rMS-RPBEl gives cubic Co₂LiSi (No. 225) a density of states within about 0.4 eV of the Fermi level of 0.485 states/eV per atom.

mBEEF gives hexagonal Co₅Pd (No. 187) a density of states within about 0.4 eV of the Fermi level of 0.782 states/eV per atom, a spin polarisation near the Fermi level of -64.81 % and a largest spin moment on one atom of 1.874 μB.

PBEsol gives Rb2K2ZnCdPbSn (Cm) (1 + 1 superlattice) a formation energy of -0.15 eV/atom.

PBEsol gives tetragonal Ga₂LaMn₂Sm (No. 99) (superlattice with 1/1 periodicity) a volume of 20.7 Å³/atom.

SevenNet-0 (machine-learned potential) predicts that orthorhombic Ag₂FeHfZn₂ (No. 44) (superlattice with 1/1 periodicity) has a highest zone-centre vibration of the computed cell of 340.1 cm⁻¹.

r²SCAN gives MgAgAs (P4/nmm) a theoretical band gap of 0.00 eV.

PET-OMat-S (machine-learned potential) gives monoclinic BCSc₆ (No. 10) (superlattice with 1/1 periodicity) a formation energy of -0.15 eV/atom.

r²SCAN predicts that Sc2MnFeCoAl (P2/m) (2 + 2 superlattice) (remark: doubtful: it includes the strain energy of another functional's geometry) has a formation energy of -0.25 eV/atom.

PBEsol predicts that YScN2 (P4/nmm) (2 + 2 superlattice) has a shear modulus (Hill average) of 138.5 GPa, a Young's modulus (Hill average) of 331.9 GPa, a Poisson's ratio (Hill average) of 0.198, a longitudinal speed of sound in a polycrystal of 8.385 km/s, a transverse speed of sound in a polycrystal of 5.146 km/s and an elastic Debye temperature of 722.0 K.

vdW-DF3-opt1 gives monoclinic In₂SSe (No. 10) (superlattice with 1/1 periodicity) (remark: doubtful: it relaxed to a cell whose proportions differ from the given one's by over 8%) a formation energy of -0.56 eV/atom.

rMS-RPBEl predicts that CaIrPtSi2 (P4/nmm) has a theoretical band gap of 0.00 eV.

LDA gives trigonal Ag₂AlGaS₄ (No. 156) (superlattice with 3/3 periodicity) (remark: doubtful: it includes the strain energy of another functional's geometry) a formation energy of -0.66 eV/atom.